Simulation summary

Crystal; Symmetry; Theory; Remark; Pugh's ductility index (B/G); Longitudinal sound velocity [km s⁻¹]; Speed of sound (transverse waves) [km s⁻¹]; Average acoustic velocity [km s⁻¹]; Debye temperature [K]; Minimum lattice thermal conductivity [W/(m·K)]
rhombohedral silver tantalate; R3c, No. 161; r2SCAN; -; 2.47; 5.52; 2.83; 3.17; 411; 1.2
monoclinic Fe2PdO5; C2/c, No. 15; r2SCAN+U; -; 2.49; 7.22; 3.69; 4.14; 561; 1.7
tetragonal Co2ZnSi; P4/mmm, No. 123; r2SCAN; metallic, and in good metals electrons carry most of the heat; 1.83; 6.50; 3.65; 4.06; 546; 1.6
orthorhombic Y2ScSe4; Imma, No. 74; r2SCAN+rVV10; metallic, and in good metals electrons carry most of the heat; 1.47; 4.81; 2.87; 3.17; 323; 0.69
hexagonal Sr2NiAuP2; P-6m2, No. 187; r2SCAN; metallic, and in good metals electrons carry most of the heat; 1.90; 4.57; 2.55; 2.84; 303; 0.69
rhombohedral FeTi3S6; R-3, No. 148; r2SCAN; -; 1.33; 6.02; 3.68; 4.07; 466; 1.1
orthorhombic SmPdSn; Pnma, No. 62; r2SCAN; metallic, and in good metals electrons carry most of the heat; 2.41; 4.04; 2.09; 2.34; 245; 0.57
orthorhombic La2PtSn4; Amm2, No. 38; r2SCAN; metallic, and in good metals electrons carry most of the heat; 2.02; 3.70; 2.02; 2.25; 222; 0.47
Sc4PdZn2Al; R-3m; r2SCAN; metallic, and in good metals electrons carry most of the heat; 1.96; 5.51; 3.04; 3.39; 381; 0.92
CsTmS2; R-3m; r2SCAN+rVV10; -; 1.62; 4.08; 2.37; 2.63; 259; 0.54
orthorhombic RuIr3O8; Immm, No. 71; r2SCAN; metallic, and in good metals electrons carry most of the heat; 2.69; 6.41; 3.19; 3.58; 486; 1.5
monoclinic Y2CuS4; P21/c, No. 14; r2SCAN; -; 2.58; 4.77; 2.41; 2.70; 297; 0.73